PBEsol on r²SCAN+rVV10 geometries run on isolated slab with 5 metal-atom layers built from bulk ferroelectric Pca21 Hf₀.₅Zr₀.₅O₂ in the (111) orientation, polar axis: c, ordering: alternate Hf/Zr planes, surface substitution: O → 2 F, count on each face: 4 per 45 Å² cell (remark: not checked against measurements) finished: E_rel of the parent crystal (reference: bulk monoclinic P21/c) = 55.2 meV per cation, vacuum level difference between the polar faces (positive minus negative) = -0.62 eV
one-shot HSE06 on r²SCAN+rVV10 orbitals and geometries run on a free-standing (111) film of 5 cation layers cut from cubic P-43m HfO2, with 1 HF taken up on each face per 44 Å² cell (remark: not checked against measurements) finished: E_rel of the parent crystal (reference: bulk monoclinic P21/c) = 184.8 meV per cation